Q: What does r²SCAN+rVV10 give for Sn3C2Ge (space group P3m1)?
A: The theoretical band gap is 0.00 eV.

Task: estimate the r2SCAN result for tetragonal Pb2BiTaO6 (space group P4/mmm).
Answer: cell volume per atom 15.2 Å³ per atom